Simulation summary

| Crystal | Symmetry | Functional | Static k value |
|---|---|---|---|
| orthorhombic SrTeSe2 | Pmn2_1 | r²SCAN and r²SCAN+rVV10 | 18 |
| monoclinic BaIn2(P2O7)2 | C2/c | r²SCAN | 10 |
| orthorhombic K2PbCu(NO2)6 | Fmmm | r²SCAN and HSE06 | 11 |
| monoclinic Cu2HgSiTeS3 | Cm | r²SCAN | 16 |